DFT results

amorphous SiO₂ (4.1 F nm⁻²), ligand transfer F* + Hacac → acac* + HF, which hands acac to a top Si atom (originally bonded to 3 O and 1 F), surface area of 1.45 nm² per cell by r²SCAN+rVV10 (remark: one patch of a glass that a learned potential made) -> length of the newly formed O-Si bond in the product 1.70 angstrom
Si0.5Ge0.5(100)-(2×1), with one H on each dimer atom, etch step (*Ge)2(*SiH)GeH + H(g) → (*Ge)(*SiH)GeH2 + *Ge• (H• breaking the Ge-Ge back bond), 1.22 nm² cell by HSE06-D3(BJ)//r²SCAN+rVV10 (remark: not checked against measurements; one random arrangement of the alloy) -> energy change from the separated reactants to the product -0.98 eV
clean TiO₂ anatase (101), ordered monolayer of the alcohol C8H18O (R-OH → RO* + H*, R = octyl, H* on a surface anion), areal density 3.45 nm⁻², 2-molecule supercell by rev-vdW-DF2 (remark: protons moved, so the layer isn't quite the equation's product) -> tail gauche bond count 0 per cell, average number of bonds between adsorbate and surface, N_b 1 per molecule, average O(molecule)–Ti(surface) bond distance 2.04 angstrom
adsorbate-free (111) surface of CoSi₂ with Si/Co/Si as its top three atomic layers, C atom (in C2F3O; bonded to O and C, and to Co of the surface) of reacted CF3COOH (split into OH (on Co and Si) and C2F3O (on Co and Si)), θ = 0.91 nm⁻² by PBEsol ΔSCF on r²SCAN+rVV10 geometries (remark: its lab check passed, but had no case like this; other products may be lower) -> C 1s core-level binding energy (CLBE, Fermi-level reference, aligned to one measured peak) 285.17 eV
RuSi (Pm3̄m), unsupported nanowire of diameter 0.81 nm with its axis along [100], made, 12-atom Ru₆Si₆ repeat unit, axial transport at 300 K, atomic-sphere projection by r2SCAN meta-GGA (remark: magnetic here, unlike the bulk, perhaps spuriously; functionals differ widely on its moments; its moments gain little, and may vanish with more k-points) -> proportion of the total ballistic conductance G_bal on atoms with reduced coordination 89.0 %
gaseous CrO2F2, name: difluorodioxochromium by ωB97X-D3(BJ) -> Cr(center)–O(ligand) distance 1.530 angstrom, Cr(center)–F(ligand) distance 1.706 angstrom, F–Cr–F angle 110 °, θ(F–Cr–O) 110 °, O–Cr–O angle 108 °
isolated neutral Ca–Sb diatomic system, μ < 0 if Sb is δ−, lowest-energy electronic solution found by scalar-relativistic r²SCAN -> dipole moment with the atoms 2 Å apart -5.79 D, dipole moment with the atoms 2.2 Å apart -7.63 D, dipole moment with the atoms 2.4 Å apart -6.58 D, dipole moment with the atoms 2.6 Å apart -7.14 D
otherwise H-covered Si(001)-2×1, reaction Si2H6(g) → SiH3* + SiH3* (dissociative adsorption; SiH3 goes to the As atom and SiH3 to the Si atom) at the two atoms of one dimer (bare Si and bare As), 2.36 nm² cell by rev-vdW-DF2//r²SCAN+rVV10 (remark: r2SCAN+rVV10 missed its lab check on barriers) -> E_a (relative to the adsorbed state) 0.46 eV, TS energy vs. separated reactants 0.10 eV, E_a,rev 0.69 eV, energetic span of the reaction path (largest rise from any state to a later one) 0.46 eV